Simulation summary

| Formula | Symmetry | System | Theory | Remark | Substitutional energy [eV] |
|---|---|---|---|---|---|
| rhombohedral ScRu2RhGa4 | R-3m | Si_Ga defect (next to 6 Ga, 3 Rh, 4 Ru and 1 Sc), 1 out of 16 | MACE-MPA-0 (machine-learned potential) | - | -0.2 |
| rhombohedral La3ZnN | R-3c | O_N defect, 1 out of 6 | DFT (PBEsol) | - | -2.9 |
| orthorhombic CaYCuSTe2 | Cmcm | Sr_Ca defect, 1 out of 6 | r2SCAN meta-GGA | - | -0.4 |
| C11b Ti2Pd | - | Lu_Ti defect, 1 out of 18 | WC | doubtful: it includes the strain energy of another functional's geometry | 0.5 |
| 4Hc-TaSe2 | P6_3mc | W_Ta defect (site 1 of 2), 1 out of 12 | PET-OMat-S (machine-learned potential) | doubtful: it includes the strain energy of another functional's geometry | 0.9 |
| trigonal Hf6NiTe2 | P31m | P_Te defect, 1 out of 6 | HSE06 hybrid DFT | - | -1.3 |
| tetragonal Mg4PbP2As2 | P4/mmm | Si_As defect (4-fold site), 1 out of 8 | PET-OMat-S (machine-learned potential) | - | 1.0 |
| hexagonal YGaO3 | P6_3cm | Hf_Y defect (site 1 of 2), 1 out of 6 | SevenNet-0 (machine-learned potential) | - | 0.2 |
| HgTe | F-43m | Ge substituting for Hg, 1 in 16 | DFT (PBEsol) | - | 0.9 |
| WAl5 | P6322 | Au substituting for Al (site 1 of 3), 1 in 30 | r2SCAN meta-GGA | - | 1.1 |
| spinel Mg2GeO4 | - | Si_O defect, 1 out of 32 | r2SCAN meta-GGA | - | 10.3 |
| tetragonal LaScZn2 | P4/mmm | Ca_La defect, 1 out of 8 | SevenNet-l3i5 (machine-learned potential) | - | 0.1 |
| tetragonal Hf3Si2 | P4/mbm | Ru_Hf defect (4-fold site), 1 out of 24 | r2SCAN meta-GGA | - | 0.4 |
| GeSiCSn | I212121 | B substituting for C, 1 in 8 | r2SCAN+rVV10 | doubtful | -0.2 |
| monoclinic K2ScBiTe4 | P2/m | Sn_Bi defect, 1 out of 4 | PET-OMat-S (machine-learned potential) | - | 0.2 |
| cubic V2W | Fd-3m | Cr_V defect, 1 out of 16 | HSE06 hybrid DFT | - | 1.3 |
| tetragonal SnS2 | I4_1/amd | Pd_Sn defect, 1 out of 8 | HSE06 hybrid DFT | doubtful: it includes the strain energy of another functional's geometry | 0.6 |
| hexagonal KICl2 | P6_3/mmc | Ba_K defect, 1 out of 8 | DFT-LDA | doubtful: it includes the strain energy of another functional's geometry | -1.4 |
| stannite-type Cu2ZnGeSe4 | - | vanadium atom occupying a copper lattice site, 1 out of 8 | r2SCAN meta-GGA | - | 0.4 |
| Cu2HgGeSe2Te2 | C2 | Cl substituting for Te, 1 in 8 | HSE06 hybrid DFT | - | 0.3 |
| trigonal CdHg2Zn3S6 | P3m1 | In_Zn defect (site 1 of 3), 1 out of 12 | DFT (PBEsol) | doubtful | 1.0 |
| trigonal HfZrPtSe6 | P3m1 | P_Se defect (site 6 of 6), 1 out of 24 | vdW-DF3-opt1 | doubtful: it includes the strain energy of another functional's geometry | 0.7 |
| MgAu5As | P4/mmm | Ag substituting for Au (10-fold site), 1 in 20 | HSE06 hybrid DFT | doubtful: it includes the strain energy of another functional's geometry | 0.0 |
| triclinic CdAl2S3Se | P1 | P_Se defect, 1 out of 5 | r2SCAN+D4 | doubtful: it includes the strain energy of another functional's geometry | 2.2 |
| D019 Fe3Ge | P6_3/mmc | Cu_Ge defect, 1 out of 6 | DFT (PBEsol) | - | 0.8 |
| Y3CuSiS7 | P63 | Te substituting for S (site 1 of 3), 1 in 28 | DFT (PBEsol) | - | 1.8 |
| D022 VAl3 | I4/mmm | Zr_Al defect (site 1 of 2), 1 out of 27 | LAK | doubtful: it includes the strain energy of another functional's geometry | 0.8 |
| anti-CdI2-type Ta2C | - | Sn_Ta defect, 1 out of 18 | DFT-LDA | doubtful: it includes the strain energy of another functional's geometry | 3.3 |
| hexagonal Ir3Co | P-6m2 | Pd_Ir defect (next to 12 Ir), 1 out of 27 | r2SCAN meta-GGA | - | 0.2 |
| LaPtPdIn | P-6m2 | Ni substituting for Pt, 1 in 8 | WC | doubtful: it includes the strain energy of another functional's geometry | 1.4 |
| hexagonal Ga2S3 | - | B_Ga defect (site 2 of 2), 1 out of 12 | MS0 | doubtful: it includes the strain energy of another functional's geometry | 1.1 |
| trigonal Zr5Te6 | P-3m1 | Mg_Zr defect (site 1 of 4), 1 out of 15 | r2SCAN meta-GGA | - | 1.7 |